Simulation summary

Formula; Symmetry; System; Theory; Remark; Result; experiment
TiMoN₂; P-3m1, no. 164; -; DFT (LDA); without LO-TO splitting; top zone-centre optical mode 643 cm-1; -
YScInN₃; Cmmm, no. 65; -; WC; doubtful: it includes the strain energy of another functional's geometry; energy relative to the I4mm ordering 14.48 meV/atom; -
SnSi₂C₃; P3m1, no. 156; (0001) plane strained biaxially by -3%; DFT-PBE; -; minimum optical phonon frequency ω_min at the Γ point (imaginary modes negative) 113.9 cm-1; -
Cd₄Hg₄S₇Se; Pm, no. 6; -; SevenNet-0 (machine-learned potential); -; atomic volume 27 Å³ per atom; -
TaWN2; P3m1; -; r2SCAN+rVV10; -; DOS within ~0.2 eV of E_F 0.578 states/eV per atom; -
Li2BaSrH6; P4/mmm; -; PBE+D3; doubtful: it includes the strain energy of another functional's geometry; enthalpy of formation -0.6 eV atom⁻¹; -
In2GaTe2Se; P3m1; -; DFT (LDA); -; DOS within ~0.2 eV of E_F 0.393 states/eV per atom; -
CuAlO2; P4mm; -; DFT-PBE; -; "ρ_calc 4.652 g/cm^3; mean nearest-neighbour (NN) spacing 1.944 Å; a 3.633 Å; length of lattice vector c 3.314 Å; mean distance between the aluminum site and the 4 closest atoms 1.818 Å"; CuAlO2 (rhombohedral, R-3m): density 5.104 g/cm³ (X-ray)